{"formula": "AlN", "case": "substitutional Ca on the Al site, charge q = +1, electron spin 1, symmetry ≈ Cs", "xc": "PBEsol on HSE06 geometries", "net spin on all the Al atoms [electrons]": 0.03, "net spin on all the Ca atoms [electrons]": 0.09, "net spin on all the N atoms [electrons]": 1.88}
{"formula": "first intermediate in the aqueous cleavage of the B-N bond of B(NH2)2-NHB(NH2)2 (a cluster model of boron nitride) by F⁻", "case": "3 further explicit waters, etchant at 1 mol/L, associative path; at this point: adduct", "xc": "B3LYP-D4/C-PCM", "B-N distance (bond to the leaving group) [Å]": 1.521, "B-F distance (new bond) [Å]": 1.510, "angle between the new bond and the bond to the leaving group [degrees]": 108}
{"formula": "Sc(Me-amd)Cp2 adsorbed on Al/Sc-terminated Al3Sc(111) precovered with 2.5 CH3CH(CH2)CH3 per nm²", "case": "2.03 nm² cell, Me-amd: N,N'-dimethylacetamidinate", "xc": "RPBE//rev-vdW-DF2", "remark": "the same calculation in rev-vdW-DF2 missed its lab check on clean surfaces", "adsorption energy (negative if bound) [eV]": 0.71, "change in adsorption energy from the clean surface (positive if weaker) [eV]": 0.58}
{"formula": "reconstructed (101) surface of α-cristobalite SiO2 with NH2, in which 4.9 NH2 per nm² have been replaced by F", "case": "A = 1.63 nm² per surface cell", "xc": "RPBE//r2SCAN+rVV10", "remark": "a rebuilt layer, which a real surface needn't reach; the surface is metastable, as it has a lower form", "shift of the vacuum level from the unmodified surface (against the potential deep in the slab) [eV]": 2.00}
{"formula": "adsorbate-free W(110)", "case": "C atom (bonded to 3 C, and to W of the surface) of intact adsorbed Pt(MeCp)Me3, adsorbate coverage of 0.88 per nm²", "xc": "PBEsol ΔSCF on r2SCAN+rVV10 geometries", "remark": "its lab check passed, but had no case like this; partly dissociated, with a bond stretched by over 18%; at best metastable, as a reacted form is lower", "core-level C 1s binding energy (from the Fermi level, calibrated to one measured line) [eV]": 284.76}
{"formula": "amorphous multicomponent oxide with In, Ga and Zn cations in a mole ratio of 2:1:1", "case": "O atom (bonded to 2 In and 2 Zn; 3.29 Å from the defect) at an O vacancy with one H 2.6 Å away (charge -1; as H on metal; the missing O was bonded to 2 In and 2 Zn; the metals nearest to the vacant site are Zn at 1.6 Å, In at 1.9 Å, In at 2.1 Å, Zn at 2.5 Å and Zn at 3.5 Å)", "xc": "LAK on r2SCAN geometries", "remark": "such values missed their lab check; a learned potential made the glass; metals trap two of the electrons, and in HSE06 such forms are almost never as stable as charge +1", "quadrupole coupling C_Q of ¹⁷O [MHz]": 1.32}
{"formula": "aminated m-HfO2(001) with 3.8 bridging NH2/nm² and 3.8 bridging OH/nm²", "case": "surface Hf atom (bonded to 5 O and N, and to F of the adsorbate; 1.1 Å below the adsorbate-free surface's top heavy atom; Hf-O 2.02 to 2.31 Å, Hf-N 2.23 Å, Hf-adsorbate F 2.01 Å) beside reacted ClF3 (split into ClF (with no bond to the surface) and 2 × F (on Hf)), adsorbate coverage of 0.95 per nm²", "xc": "r2SCAN ΔSCF on r2SCAN+rVV10 geometries", "remark": "its lab check passed, but had no case like this; the surface is metastable, as it has a lower form; other products may be lower; less sure for a transition metal in a compound", "core-level Hf 4f7/2 binding-energy shift (relative to the substrate's own line) [eV]": -0.12, "initial-state part of the Hf 4f7/2 shift (relative to the substrate's own line) [eV]": -0.37, "final-state (screening) part of the Hf 4f7/2 shift (relative to the substrate's own line) [eV]": 0.25}
{"formula": "(100) surface of Si0.5Ge0.5 with each dimer capped by OH at silicon and H at germanium, the groups alternating sides along the row", "case": "C atom (in C11H24N3Zr; bonded to 3 H and N; one of 6 alike) of reacted ZrCp(NMe2)3 (turned into C11H24N3Zr (with H from the slab, on O)), adsorbate coverage of 0.82 per nm²", "xc": "HSE06 ΔSCF on r2SCAN+rVV10 geometries", "remark": "its lab check passed, but had no case like this; one random arrangement of the alloy; other products may be lower", "core-level C 1s binding energy (from the vacuum level of the adsorbate-free surface, calibrated to one measured line) [eV]": 290.16}
{"formula": "single Ru adatom at a close-packed step on the Nb(110) surface", "xc": "transition-state theory on RPBE with PBEsol's prefactor", "remark": "the same calculation in r2SCAN+rVV10 missed its lab check on barriers; the adatom is metastable, as it's lower once it enters or rearranges the surface; the slab's magnetism may be an artefact; the prefactor is assumed, and may be tenfold off", "rate per path of descending the step by exchange (25 °C) [s⁻¹]": 2000, "rate per path of descending the step by exchange (100 °C) [s⁻¹]": 120000, "rate per path of descending the step by exchange (250 °C) [s⁻¹]": 1.3e+07, "rate per path of descending the step by exchange (400 °C) [s⁻¹]": 1.8e+08}
{"formula": "Ta3N5", "sg": "Cmcm", "case": "B on N's site, on the 4c site with 4 Ta neighbours at a mean 2.14 Å", "xc": "r2SCAN with HSE06 band edges", "remark": "a charge may not be stable", "transition level above valence band (+5/+4) [eV]": 1.32, "transition level below conduction band (+5/+4) [eV]": 0.95}
{"formula": "excess nitrogen atom in a-Mo2C", "case": "single cell, most stable site, neighbours Mo 1.98, 2.00, 2.10, 2.11, 2.20 Å, no ZPE", "xc": "PBEsol on rescaled r2SCAN geometries", "remark": "not checked against measurements; a learned potential made the glass", "solution energy at the most stable site (per atom, from N2 gas) [eV]": -1.40}
{"formula": "gaseous La(iPr-fmd)3", "case": "name: tris(N,N'-diisopropylformamidinato)lanthanum", "xc": "binary-encounter-Bethe (BEB) theory on Hartree-Fock orbitals with an ωB97M-V threshold", "remark": "not checked against measurements", "electron-impact ionization rate coefficient (Maxwellian electrons, kT = 2 eV) [m³/s]": 2.6e-15, "electron-impact ionization rate coefficient (Maxwellian electrons, kT = 3 eV) [m³/s]": 1.6e-14, "electron-impact ionization rate coefficient (Maxwellian electrons, kT = 5 eV) [m³/s]": 9.2e-14, "electron-impact ionization rate coefficient (Maxwellian electrons, kT = 10 eV) [m³/s]": 4.7e-13}